Computed values

At the PBEsol+DMFT level, CuCoTi₄ [P4/mmm] (+1% biaxial (110) strain at constant perpendicular cell length) shows a long-time d-shell moment in the paramagnet (maximum over sites) of 0.324 Bohr magnetons, a maximum equal-time d-shell moment of 1.676 Bohr magnetons and a quasiparticle mass renormalisation of 1.341.